Computed values

Formula, Space group, Method, Volume [Å³/atom]
BaAu2SnSe3S, "P1, No. 1", HSE, 29.6
AgHg2InSeS3, Cm, PET-MAD-S 1.6 (machine-learned potential), 26.1
ScIn2GaO6, "R3, No. 146", SevenNet-0 (machine-learned potential), 12.1
BaMg2AuSi, "Fmm2, No. 42", MS-PBEl, 24.7
Fe2ZnAl, "P4/mmm, No. 123", r²SCAN, 12.7
Sc5CN4, "I4/m, No. 87", r²SCAN, 11.6
RbHg2ScTe4, "I222, No. 23", GGA-PBEsol, 37.1
MgAg2SiTeS3, "Cm, No. 8", r²SCAN, 23.6